We ran HSE06 (partly with r2SCAN force constants) + T-matrix and Boltzmann transport on the Ga_Zn defect in ZnSe (N_defect = 1e20 cm^-3, charge state +1, free-carrier scattering omitted) (remark: the same calculation in r2SCAN missed its lab check on dopants that give free carriers) and found that its lattice thermal conductivity at 300 K (with only the defect's mass change) is 17.5 W/(m K).